Computed values

Zn2P2S7 (C2), temp. 300 K / r2SCAN / phonon thermal conductivity along the a axis: 5.7 W/mK / lattice thermal conductivity along the b axis: 3.9 W/mK / κph ∥ c: 4.8 W/mK